Computed values

optB86b-vdW on r2SCAN geometries run on TaC [Fm-3m], K migration by the vacancy mechanism, on Ta's site, paired with a vacancy of Ta (remark: not checked against measurements) finished: binding energy of the solute–vacancy pair (positive values mean binding) = -0.13 eV
r2SCAN run on c-BN, Si(B)-Si(B) pair, ground-state configuration in each charge state (remark: the pair may not be bound; not checked against measurements) finished: relaxation volume of the defect with charge +2, electron chemical potential at the VBM = 14.2 Å³, relaxation volume at charge +2, Fermi level at the bottom of the conduction band = 15.3 Å³, min. slope of formation energy vs. (001) biaxial tensile strain across orientational variants of the defect, q = +2, E_F = VBM = -547 meV/%, max. slope of formation energy vs. (001) biaxial tensile strain across orientational variants of the defect, q = +2, E_F = VBM = -543 meV/%, rate of change of the formation energy with uniaxial-stress tensile strain along [110], q = +2, Fermi energy at the valence band edge, lowest value over orientations = -275 meV/%, formation energy change per unit tensile strain under [110] uniaxial stress, highest value over orientations, q = +2, E_F at the valence band maximum = -271 meV/%
HSE06 run on rutile (TiO2), Os(Ti), charge 0, spin 1, about D2h symmetry, nucleus: O with 3 Ti at 1.90 to 1.99 Å, 5.39 Å from the atom with the most spin, mean of 4 alike finished: isotropic hyperfine parameter a for ¹⁷O = -0.32 MHz, anisotropic part b of the ¹⁷O hyperfine interaction (A∥ = a_iso + 2b) = -0.23 MHz, ∫(ρ↑ − ρ↓) dV over the atom's Voronoi cell = 0.003 electrons, p-orbital spin population in the atom's PAW sphere = 0.002 electrons
r2SCAN with a full core hole run on amorphous indium gallium oxide with an atomic In:Ga ratio of 1:2, O atom (neighbours Ga at 1.86 Å (which has 4 O), Ga at 1.88 Å (5 O), In at 2.10 Å (5 O)), defect-free, melt-quenched sample 1, broadened by 1 eV, energy scale aligned to the experimental peak of ZnO (remark: such values missed their lab check; a learned potential made the glass) finished: O K-edge XANES onset energy at σ = 0.25 Mb = 531.97 eV, center of gravity of the O K-edge absorption from 528 to 548 eV = 539.06 eV, E_peak (O K-edge XAS, peak 1 of 4) = 534.1 eV, energy of the 2nd of 4 peaks in the O K-edge XANES = 536.0 eV, energy of the 3rd of 4 peaks in the O K-edge XAS spectrum = 539.1 eV, X-ray absorption peak energy E_p (O K edge, 4th of 4 peaks) = 541.7 eV